Q: What does r2SCAN give for CaHfNi₄Si₄ (P4/mmm)?
A: The absorption of a small sphere in water (400 to 700 nm) is 22 μm²/μm³ and the absorption of a small sphere in water (700 to 1350 nm) is 6.5 μm²/μm³.

Q: What does r2SCAN give for VNiRhPt (I4̄m2)?
A: The absorption of a small sphere in water (400 to 700 nm) is 6.3 μm²/μm³ and the absorption of a small sphere in water (700 to 1350 nm) is 2.8 μm²/μm³.

Q: What does r2SCAN give for LaOsGe₃ (I4mm)?
A: The absorption of a small sphere in water (400 to 700 nm) is 12 μm²/μm³ and the absorption of a small sphere in water (700 to 1350 nm) is 4.2 μm²/μm³.

Task: estimate the r2SCAN result for Pt₂Al (Pnma).
Answer: absorption of a small sphere in water (400 to 700 nm) 16 μm²/μm³ and absorption of a small sphere in water (700 to 1350 nm) 4.2 μm²/μm³

Q: What does r2SCAN give for BaScSi (P4/nmm)?
A: The absorption of a small sphere in water (400 to 700 nm) is 14 μm²/μm³ and the absorption of a small sphere in water (700 to 1350 nm) is 5.7 μm²/μm³.

Q: What does r2SCAN give for TiTaPdCu (P4mm)?
A: The absorption of a small sphere in water (400 to 700 nm) is 12 μm²/μm³ and the absorption of a small sphere in water (700 to 1350 nm) is 3.7 μm²/μm³.

Task: estimate the r2SCAN result for Pt₄Cu (R3̄m).
Answer: absorption of a small sphere in water (400 to 700 nm) 13 μm²/μm³ and absorption of a small sphere in water (700 to 1350 nm) 2.3 μm²/μm³

Task: estimate the r2SCAN result for ZrPd₅Au₆ (Cmmm).
Answer: absorption of a small sphere in water (400 to 700 nm) 14 μm²/μm³ and absorption of a small sphere in water (700 to 1350 nm) 4.7 μm²/μm³